DFT results

Formula  System  Functional  Remark  Quadrupole coupling C_Q of ¹⁷O [MHz]  Field-gradient asymmetry η
low-density amorphous structure of InGaZnO₄ at 5.24 grams per cubic centimetre  O atom (neighbours Ga at 1.86 Å (which has 3 O), Zn at 1.87 Å (4 O), In at 2.06 Å (6 O); 2.84 Å from the defect) at an O vacancy (charge 0; the missing O was bonded to 1 In, 1 Ga and 1 Zn; nearest metals Ga at 1.4 Å, Zn at 1.8 Å, In at 2.2 Å, Zn at 3.0 Å and In at 3.5 Å)  LAK on r2SCAN geometries  such values missed their lab check; a learned potential made the glass  4.90  0.53